Computed values

Within DFT-r2SCAN, FeNi6Sn (P-6m2) is found to have a V/N of 11.8 Å3/atom.